Calculated properties

We ran r2SCAN with HSE06 band edges on an As-for-N substitution in hexagonal GaN (remark: a charge may not be stable) and found that its maximum stable charge state, q<sub>max</sub> is 2 e.
We ran r2SCAN with HSE06 band edges on an In substitutional in Si-I (remark: a further charge may be stable; this method missed its lab check) and found that its maximum stable charge state, q<sub>max</sub> is 0.00 e and its lowest charge state that is stable is -1 e.
When a Ni-for-In substitution in zinc-blende InSb [F-43m, no. 216] is calculated with DD-RSH-CAM (remark: a further charge may be stable; this method missed its lab check), the maximum stable charge state, q<sub>max</sub> is 0.00 e and the lowest charge state that is stable is -1 e.
When a Mo-for-In substitution in ZB InAs is calculated with r2SCAN+rVV10 with HSE06 band edges (remark: a further charge may be stable; this method missed its lab check), the maximum stable charge state, q<sub>max</sub> is 1 e and the lowest charge state that is stable is 0.00 e.
When interstitial Li in β-Ga2O3 [C2/m] is calculated with HSE06 (remark: a lower state may be missing; this method missed its lab check), the maximum stable charge state, q<sub>max</sub> is 1 e and the lowest charge state that is stable is 0.00 e.
We ran DD-RSH-CAM on an interstitial N atom in 3R-InSe (remark: a lower state may be missing; this method missed its lab check) and found that its maximum stable charge state, q<sub>max</sub> is 0.00 e and its lowest charge state that is stable is -1 e.
When an Y-for-Hf substitution in HfZrO<sub>4</sub> [P2<sub>1</sub>, no. 4] (alloy with ordered site occupancies) is calculated with r2SCAN with HSE06 band edges (remark: this method missed its lab check), the maximum stable charge state, q<sub>max</sub> is 1 e and the lowest charge state that is stable is -1 e.
When a B-for-Si substitution in GeSi<sub>3</sub> [P-4m2, no. 115] (ordered alloy, Wyckoff 1c, site NN: 4 Si, d<sub>avg</sub> = 2.36 Å) is calculated with r2SCAN with HSE06 band edges (remark: this method missed its lab check), the maximum stable charge state, q<sub>max</sub> is 0.00 e and the lowest charge state that is stable is -1 e.
When a C-for-W substitution in tungstenite (WS<sub>2</sub>) [P6<sub>3</sub>/mmc, no. 194] is calculated with HSE06, the maximum stable charge state, q<sub>max</sub> is 0.00 e and the lowest charge state that is stable is -2 e.
We ran r2SCAN with HSE06 band edges on interstitial C in CaF2 [Fm-3m] (remark: a lower state may be missing; the guest may have taken a host atom's site) and found that its maximum stable charge state, q<sub>max</sub> is 4 e.
When F on O's site in ZrO2 [P42/nmc] is calculated with DD-RSH-CAM (remark: this method missed its lab check), the maximum stable charge state, q<sub>max</sub> is 1 e and the lowest charge state that is stable is -1 e.
We ran HSE06 on an interstitial Zn atom in As<sub>2</sub>Se<sub>3</sub> [C2/m, no. 12] (remark: a further charge may be stable; a lower state may be missing; this method missed its lab check) and found that its maximum stable charge state, q<sub>max</sub> is 2 e and its lowest charge state that is stable is 0.00 e.
When a Bi-for-Si substitution in 4H-SiC [P6<sub>3</sub>mc, no. 186] (2b site, CN = 4 (C), d<sub>avg</sub> = 1.89 Å) is calculated with HSE06 (remark: a lower state may be missing; a further charge may be stable; this method missed its lab check), the maximum stable charge state, q<sub>max</sub> is 1 e and the lowest charge state that is stable is 0.00 e.
When a F-for-O substitution in tetragonal rutile SnO<sub>2</sub> is calculated with HSE06 (remark: a further charge may be stable; this method missed its lab check), the maximum stable charge state, q<sub>max</sub> is 1 e and the lowest charge state that is stable is 0.00 e.
When an interstitial F atom in zincite (ZnO) is calculated with DD-RSH-CAM (remark: a lower state may be missing; a further charge may be stable; this method missed its lab check), the maximum stable charge state, q<sub>max</sub> is 1 e and the lowest charge state that is stable is -1 e.
We ran DD-RSH-CAM on a Be-for-Si substitution in zinc-blende GeSi [F-43m, no. 216] (remark: a further charge may be stable) and found that its maximum stable charge state, q<sub>max</sub> is 0.00 e and its lowest charge state that is stable is -2 e.